Calculated properties

According to r2SCAN on r2SCAN+rVV10 geometries, a surface Zn atom (bonded to O and 2 F, and to N of the adsorbate; 0.2 Å below the adsorbate-free surface's top heavy atom) beside intact adsorbed pyridine on fluorinated wurtzite ZnO(10-10), with 11.9 F per nm² (coverage 0.75 per nm²) (remark: the surface is metastable, as it has a lower form; a bond of the surface opens) has a Bader charge on Zn in the ground state of 1.38 e and a net Bader charge of the core-ionized zinc atom, core-hole charge included of 1.98 e.
According to r2SCAN on r2SCAN+rVV10 geometries, a Zn atom (bonded to 2 C, and to 2 O of the surface) of intact adsorbed ZnEt2 on clean monoclinic HfO$_2$(001) surface (surface coverage 0.95 nm⁻²) (remark: the surface is metastable, as it has a lower form) has a Bader charge on Zn in the ground state of 1.00 e, a net Bader charge of the core-ionized zinc atom, core-hole charge included of 1.54 e and a Bader electrons gained by the adsorbate upon core-hole creation (overestimates the charge transfer) of 0.24.
According to r2SCAN, (100) cleavage through a layer of substitutional Zn on Cu sites in copper (space group Fm$\bar{3}$m) (3.92 Zn atoms/nm² (1 per 4 primitive in-plane cells), charge-neutral supercell, cleavage plane between atomic layers 1.79 Å apart, Zn in the crystal prior to cleavage) has a Zn Bader charge of 0.27 e, a minimum Zn-Cu distance of 2.527 Å and an elongation along the sheet normal of 0.08 Å.
According to r2SCAN, Zn$_{\mathrm{V}}$ in divanadium nitride (space group P$\bar{3}$1m) has a Zn Bader charge of 0.32 e, a local magnetic moment on Zn of 0 μ_B, a defect relaxation volume of 2.1 Å^3, a minimum Zn-N distance of 2.10 Å and a minimum Zn-V distance of 2.65 Å.
At the r2SCAN+rVV10 level, isolated Zn atom on free-standing monolayer octahedral (1T) PtSe$_2$ with one Pt site vacant (adsorbed from below) shows a q$_{Bader}$(Zn) of 0.77 e, a site-projected moment of Zn (Hirshfeld scheme) of 0.00 μ_B, a total magnetisation of 0.0 μ_B and a minimum Zn–Se distance of 2.34 Å.
At the r2SCAN level, interstitial Zn in amorphous MoN (relaxation started from the biggest holes in the network, averaged over sites) (remark: a learned potential made the glass) shows an electrons lost by Zn at the lowest-barrier hop's transition state (Bader analysis) of 0.72 e, a Bader volume of Zn at the saddle point of the lowest-barrier hop of 11.2 Å^3, a magnetic moment of Zn at the easiest hop's saddle of 0 μ_B and a nearest-neighbor distance of Zn at the saddle point of the lowest-barrier hop of 1.95 Å.
At the r2SCAN on r2SCAN+rVV10 geometries level, a surface Zn atom (bonded to 3 S, and to S of the adsorbate; 0.2 Å below the adsorbate-free surface's top heavy atom) beside intact adsorbed EtSH on bare zinc-blende ZnS(110) (coverage 0.82 per nm²) shows a Bader charge on Zn in the ground state of 0.93 e and a net Bader charge of the core-ionized zinc atom, core-hole charge included of 1.41 e.
According to r2SCAN on r2SCAN+rVV10 geometries, a Zn atom (bonded to 2 C, and to O of the surface) of intact adsorbed ZnEt2 on hydroxylated MgO(111), with 13.1 bridging OH per nm² (coverage 1.09 per nm²) has a Bader charge on Zn in the ground state of 0.88 e, a net Bader charge of the core-ionized zinc atom, core-hole charge included of 1.42 e and a Bader electrons gained by the adsorbate upon core-hole creation (overestimates the charge transfer) of 0.14.